KAgMnF7 (R3, #146)
functional: r²SCAN+U
E_f: -2.21 eV per atom